First-principles data

r2SCAN+rVV10 with HSE06 band edges gives lanthanum oxide (0001) (P-3m1)/zinc cyanamide (110) (I-42d) a VBO (La2O3 − ZnCN2) of -0.03 eV and a CBO (La2O3 − ZnCN2) of 0.32 eV.

r2SCAN+rVV10 with HSE06 band edges predicts that tin niobate (100) (C2/c)/strontium orthovanadate (0001) (R-3m) has a VBO (SnNb2O6 − Sr3V2O8) of 1.61 eV and a CBO (SnNb2O6 − Sr3V2O8) of -1.14 eV.

r2SCAN+rVV10 with HSE06 band edges predicts that Ga2AsP (001) (P-4m2) [zincblende (100)]/zinc gallium selenide (100) (I-4) has a VBO (Ga2AsP − ZnGa2Se4) of 1.53 eV and a CBO (Ga2AsP − ZnGa2Se4) of 0.86 eV.

r2SCAN+rVV10 with HSE06 band edges predicts that dysprosium oxide (110) (Ia-3)/cadmium sulfide (110) (F-43m) (remark: 4f levels left out) has a VBO (Dy2O3 − CdS) of -0.88 eV and a CBO (Dy2O3 − CdS) of 2.50 eV.